Simulation summary

DFT-r2SCAN run on Cu2AsS4 (I-42m) finished: spectral reflectance R(λ) at 450 nm = 24 %, spectral reflectance R(λ) at 550 nm = 17 %, spectral reflectance R(λ) at 633 nm = 27 %, spectral reflectance R(λ) at 650 nm = 27 %
r²SCAN+U run on LaCu3Rh4O12 (#204) finished: spectral reflectance R(λ) at 450 nm = 38 %, spectral reflectance R(λ) at 550 nm = 38 %, spectral reflectance R(λ) at 633 nm = 36 %, spectral reflectance R(λ) at 650 nm = 36 %
DFT-r2SCAN run on La4IrAg3 (#123) finished: spectral reflectance R(λ) at 450 nm = 47 %, spectral reflectance R(λ) at 550 nm = 51 %, spectral reflectance R(λ) at 633 nm = 43 %, spectral reflectance R(λ) at 650 nm = 43 %
DFT-r2SCAN run on Y3Pd2Ga4 (#12) finished: spectral reflectance R(λ) at 450 nm = 46 %, spectral reflectance R(λ) at 550 nm = 54 %, spectral reflectance R(λ) at 633 nm = 60 %, spectral reflectance R(λ) at 650 nm = 61 %
DFT-r2SCAN run on CaY4S4 (#12) finished: spectral reflectance R(λ) at 450 nm = 29 %, spectral reflectance R(λ) at 550 nm = 53 %, spectral reflectance R(λ) at 633 nm = 57 %, spectral reflectance R(λ) at 650 nm = 59 %
DFT-r2SCAN run on Ir2InAl (#123) finished: spectral reflectance R(λ) at 450 nm = 40 %, spectral reflectance R(λ) at 550 nm = 43 %, spectral reflectance R(λ) at 633 nm = 49 %, spectral reflectance R(λ) at 650 nm = 49 %
DFT-r2SCAN run on CaY2Zn2 (#127) finished: spectral reflectance R(λ) at 450 nm = 51 %, spectral reflectance R(λ) at 550 nm = 55 %, spectral reflectance R(λ) at 633 nm = 60 %, spectral reflectance R(λ) at 650 nm = 62 %
r²SCAN+rVV10 run on AgCu2TeSe4 (I-42m) finished: spectral reflectance R(λ) at 450 nm = 35 %, spectral reflectance R(λ) at 550 nm = 44 %, spectral reflectance R(λ) at 633 nm = 46 %, spectral reflectance R(λ) at 650 nm = 46 %
DFT-r2SCAN run on Sc3Ni3Ga (#63) finished: spectral reflectance R(λ) at 450 nm = 50 %, spectral reflectance R(λ) at 550 nm = 49 %, spectral reflectance R(λ) at 633 nm = 52 %, spectral reflectance R(λ) at 650 nm = 52 %
DFT-r2SCAN run on MgHf4Pd15 (P4/mmm) finished: spectral reflectance R(λ) at 450 nm = 64 %, spectral reflectance R(λ) at 550 nm = 60 %, spectral reflectance R(λ) at 633 nm = 57 %, spectral reflectance R(λ) at 650 nm = 56 %
DFT-r2SCAN run on LaCF (#12) finished: spectral reflectance R(λ) at 450 nm = 19 %, spectral reflectance R(λ) at 550 nm = 32 %, spectral reflectance R(λ) at 633 nm = 36 %, spectral reflectance R(λ) at 650 nm = 37 %
DFT-r2SCAN run on Ti2RhCu (#139) finished: spectral reflectance R(λ) at 450 nm = 41 %, spectral reflectance R(λ) at 550 nm = 44 %, spectral reflectance R(λ) at 633 nm = 52 %, spectral reflectance R(λ) at 650 nm = 54 %
DFT-r2SCAN run on Nb2CrRu (#123) finished: spectral reflectance R(λ) at 450 nm = 55 %, spectral reflectance R(λ) at 550 nm = 60 %, spectral reflectance R(λ) at 633 nm = 65 %, spectral reflectance R(λ) at 650 nm = 65 %
DFT-r2SCAN run on GdMg (#123) finished: spectral reflectance R(λ) at 450 nm = 49 %, spectral reflectance R(λ) at 550 nm = 44 %, spectral reflectance R(λ) at 633 nm = 47 %, spectral reflectance R(λ) at 650 nm = 48 %
DFT-r2SCAN run on LaCo2Si (#63) finished: spectral reflectance R(λ) at 450 nm = 47 %, spectral reflectance R(λ) at 550 nm = 55 %, spectral reflectance R(λ) at 633 nm = 56 %, spectral reflectance R(λ) at 650 nm = 57 %
DFT-r2SCAN run on La2AuSn3 (#69) finished: spectral reflectance R(λ) at 450 nm = 47 %, spectral reflectance R(λ) at 550 nm = 48 %, spectral reflectance R(λ) at 633 nm = 53 %, spectral reflectance R(λ) at 650 nm = 54 %
DFT-r2SCAN run on YPd2Ge2 (#139) finished: spectral reflectance R(λ) at 450 nm = 39 %, spectral reflectance R(λ) at 550 nm = 43 %, spectral reflectance R(λ) at 633 nm = 55 %, spectral reflectance R(λ) at 650 nm = 56 %
r²SCAN+rVV10 run on LaMo6Te8 (#148) finished: spectral reflectance R(λ) at 450 nm = 45 %, spectral reflectance R(λ) at 550 nm = 45 %, spectral reflectance R(λ) at 633 nm = 43 %, spectral reflectance R(λ) at 650 nm = 44 %
DFT-r2SCAN run on Dy2PtAl6Si4 (#166) finished: spectral reflectance R(λ) at 450 nm = 44 %, spectral reflectance R(λ) at 550 nm = 53 %, spectral reflectance R(λ) at 633 nm = 54 %, spectral reflectance R(λ) at 650 nm = 53 %
DFT-r2SCAN run on Sr2AgO2F2 (#139) finished: spectral reflectance R(λ) at 450 nm = 4 %, spectral reflectance R(λ) at 550 nm = 7 %, spectral reflectance R(λ) at 633 nm = 46 %, spectral reflectance R(λ) at 650 nm = 49 %
DFT-r2SCAN run on Lu3C2H (#71) finished: spectral reflectance R(λ) at 450 nm = 33 %, spectral reflectance R(λ) at 550 nm = 34 %, spectral reflectance R(λ) at 633 nm = 34 %, spectral reflectance R(λ) at 650 nm = 34 %
DFT-r2SCAN run on HfPdPtIn (#216) finished: spectral reflectance R(λ) at 450 nm = 37 %, spectral reflectance R(λ) at 550 nm = 31 %, spectral reflectance R(λ) at 633 nm = 47 %, spectral reflectance R(λ) at 650 nm = 53 %
r²SCAN+rVV10 run on CaInSb (#139) finished: spectral reflectance R(λ) at 450 nm = 55 %, spectral reflectance R(λ) at 550 nm = 56 %, spectral reflectance R(λ) at 633 nm = 64 %, spectral reflectance R(λ) at 650 nm = 64 %
DFT-r2SCAN run on Ce3Ru4Al12 (P63/mmc) finished: spectral reflectance R(λ) at 450 nm = 47 %, spectral reflectance R(λ) at 550 nm = 50 %, spectral reflectance R(λ) at 633 nm = 50 %, spectral reflectance R(λ) at 650 nm = 51 %